Simulation summary

compound, symmetry, method, result
tetragonal W-Ru compound WRu₃, #123, rev-vdW-DF2, heat of formation 0.10 eV per atom
orthorhombic sodium indium hydride (NaInH₄), #63, r²SCAN+D3(BJ)-ATM, atomic volume 14.5 A^3/atom